DFT results

* aqueous conversion of [MoO2(C6H4O2)2]²⁻ (distorted octahedral, singlet, ligand bound by 4 phenolic O) to [MoO2(C6H4O2)(C6H5O2)(OH)]²⁻ (octahedral, singlet, ligand bound by 3 phenolic O, protonated at phenolic O), balanced by liquid water; ligand, in any protonation state: catecholate: PBE0-D3(BJ)/SMD//B3LYP-D4 with no outer waters (remark: not checked against measurements) standard Gibbs free energy change at 25 °C 34.8 kJ mol⁻¹
* the aqueous conversion of [Sn(NO3)2(H2O)2] (roughly pentagonal pyramidal, singlet, ligand bound by 4 O) to [Sn(NO3)2(H2O)3] (square pyramidal, singlet, ligand bound by 2 O), balanced by liquid water; ligand, in any protonation state: nitrate: PBE0-D3(BJ)/SMD//B3LYP-D4 with no outer waters (remark: not checked against measurements) standard Gibbs free energy change at 25 °C 4.4 kJ mol⁻¹
* the aqueous conversion of [Fe(C6H5O2)(H2O)4]⁺ (octahedral, quintet, ligand bound by 1 phenolic O and 1 phenolic OH, protonated at coordinated phenolic O) to [Fe(C6H5O2)(H2O)5]⁺ (octahedral, quintet, ligand bound by 1 phenolic O, protonated at phenolic O), balanced by liquid water; ligand, in any protonation state: catecholate: PBE0-D3(BJ)/SMD//B3LYP-D4 with no outer waters (remark: not checked against measurements) standard Gibbs free energy change at 25 °C 8.1 kJ mol⁻¹
* aqueous conversion of [Ni(C2H4NO2)3]⁻ (octahedral, triplet, ligand bound by 3 amine N and 3 carboxyl O) to [Ni(C2H4NO2)3(H2O)]⁻ (octahedral, triplet, ligand bound by 3 amine N and 2 carboxyl O), balanced by liquid water; ligand, in any protonation state: glycinate: r2SCAN-D4/SMD//B3LYP-D4 with no outer waters (remark: not checked against measurements) standard Gibbs free energy change at 25 °C 20.6 kJ mol⁻¹
* the aqueous conversion of [Pb(CH2N5)(OH)(H2O)3] (roughly square pyramidal, singlet, ligand bound by 1 ring N) to [Pb(CH2N5)(OH)(H2O)] (trigonal pyramidal, singlet, ligand bound by 1 ring N), balanced by liquid water; ligand, in any protonation state: 5-aminotetrazolate: r2SCAN-D4/SMD//B3LYP-D4 with no outer waters (remark: not checked against measurements) standard Gibbs free energy change at 25 °C -4.1 kJ mol⁻¹
* the aqueous conversion of [Pb(H2PO4)2(H2O)3] (roughly square pyramidal, singlet, ligand bound by 2 phosphoryl O, protonated at phosphoryl O ×4) to [Pb(H2PO4)2(H2O)] (trigonal pyramidal, singlet, ligand bound by 2 phosphoryl O, protonated at phosphoryl O ×4), balanced by liquid water; ligand, in any protonation state: phosphate: ωB97M-V/SMD//B3LYP-D4 with no outer waters (remark: not checked against measurements) standard Gibbs free energy change at 25 °C -6.8 kJ mol⁻¹
* aqueous conversion of [Ru(C6H5O7)(OH)(H2O)2] (octahedral, triplet, ligand bound by 1 alcohol O and 2 carboxyl O, protonated at carboxyl O) to [Ru(C6H6O7)(OH)2(H2O)] (trigonal bipyramidal, singlet, ligand bound by 1 alcohol O and 1 carboxyl O, protonated at carboxyl O ×2), balanced by liquid water; ligand, in any protonation state: citrate: ωB97M-V/SMD//B3LYP-D4 with no outer waters (remark: not checked against measurements) standard Gibbs free energy change at 25 °C 17.2 kJ mol⁻¹
* aqueous conversion of [Sn(C6H4O2)(OH)]⁻ (distorted trigonal pyramidal, singlet, ligand bound by 2 phenolic O) to [Sn(C6H5O2)(OH)2]⁻ (trigonal pyramidal, singlet, ligand bound by 1 phenolic O, protonated at phenolic O), balanced by liquid water; ligand, in any protonation state: catecholate: LC-ωPBE-D3(BJ)/SMD//B3LYP-D4 with no outer waters (remark: not checked against measurements) standard Gibbs free energy change at 25 °C 31.2 kJ mol⁻¹
* aqueous conversion of [Ce(C6H4O2)2(H2O)4]⁻ (distorted dodecahedral, doublet, ligand bound by 4 phenolic O) to [Ce(C6H4O2)2(H2O)2]⁻ (pentagonal pyramidal, doublet, ligand bound by 4 phenolic O), balanced by liquid water; ligand, in any protonation state: catecholate: PBE0-D3(BJ)/SMD//B3LYP-D4 with no outer waters (remark: not checked against measurements) standard Gibbs free energy change at 25 °C -6.8 kJ mol⁻¹
* the aqueous conversion of [VO(C6H5O2)2(H2O)2]⁺ (distorted octahedral, singlet, ligand bound by 2 phenolic O and 1 phenolic OH, protonated at coordinated phenolic O and phenolic O) to [VO(C6H5O2)2(H2O)3]⁺ (octahedral, singlet, ligand bound by 2 phenolic O, protonated at phenolic O ×2), balanced by liquid water; ligand, in any protonation state: catecholate: ωB97M-V/SMD//B3LYP-D4 with no outer waters (remark: not checked against measurements) standard Gibbs free energy change at 25 °C 27.4 kJ mol⁻¹
* the aqueous conversion of [TaO(HPO4)(OH)3(H2O)]²⁻ (distorted octahedral, singlet, ligand bound by 1 phosphoryl O, protonated at phosphoryl O) to [TaO(PO4)(OH)2(H2O)]²⁻ (octahedral, singlet, ligand bound by 2 phosphoryl O), balanced by liquid water; ligand, in any protonation state: phosphate: LC-ωPBE-D3(BJ)/SMD//B3LYP-D4 with no outer waters (remark: not checked against measurements) standard Gibbs free energy change at 25 °C 3.4 kJ mol⁻¹
* aqueous conversion of [Ru(C6H4O2)3]³⁻ (octahedral, doublet, ligand bound by 6 phenolic O) to [Ru(C6H4O2)2(C6H5O2)(OH)]³⁻ (octahedral, doublet, ligand bound by 5 phenolic O, protonated at phenolic O), balanced by liquid water; ligand, in any protonation state: catecholate: LC-ωPBE-D3(BJ)/SMD//B3LYP-D4 with no outer waters (remark: not checked against measurements) standard Gibbs free energy change at 25 °C 14.6 kJ mol⁻¹
* aqueous conversion of [VF(OH)2(H2O)3] (octahedral, triplet) to [VF(OH)2(H2O)2] (trigonal bipyramidal, triplet), stoichiometry completed with H₂O(l): ωB97M-V/SMD//B3LYP-D4 with no outer waters (remark: not checked against measurements) standard Gibbs free energy change at 25 °C -5.4 kJ mol⁻¹
* aqueous conversion of [TaO(C6H5O7)(OH)2]²⁻ (distorted octahedral, singlet, ligand bound by 1 alcohol O and 2 carboxyl O, protonated at carboxyl O) to [Ta(C6H5O7)(OH)4]²⁻ (octahedral, singlet, ligand bound by 1 alcohol O and 1 carboxyl O, protonated at carboxyl O), balanced by liquid water; ligand, in any protonation state: citrate: r2SCAN-D4/SMD//B3LYP-D4 with no outer waters (remark: not checked against measurements) standard Gibbs free energy change at 25 °C 24.0 kJ mol⁻¹
* aqueous conversion of [Pd(C10H12N2O8)]²⁻ (square planar, singlet, ligand bound by 2 amine N and 2 carboxyl O) to [Pd(C10H12N2O8)(H2O)]²⁻ (square planar, singlet, ligand bound by 2 amine N and 1 carboxyl O), balanced by liquid water; ligand, in any protonation state: ethylenediaminetetraacetate: LC-ωPBE-D3(BJ)/SMD//B3LYP-D4 with no outer waters (remark: not checked against measurements) standard Gibbs free energy change at 25 °C 22.7 kJ mol⁻¹
* the aqueous conversion of [Cu(C6H15NO3)(H2O)]²⁺ (trigonal bipyramidal, doublet, ligand bound by 3 alcohol OH and 1 amine N, protonated at coordinated alcohol O ×3) to [Cu(C6H15NO3)(H2O)3]²⁺ (octahedral, doublet, ligand bound by 2 alcohol OH and 1 amine N, protonated at alcohol O and coordinated alcohol O ×2), balanced by liquid water; ligand, in any protonation state: triethanolamine: PBE0-D3(BJ)/SMD//B3LYP-D4 with no outer waters (remark: not checked against measurements; a structure keeps a stray imaginary mode) standard Gibbs free energy change at 25 °C 20.2 kJ mol⁻¹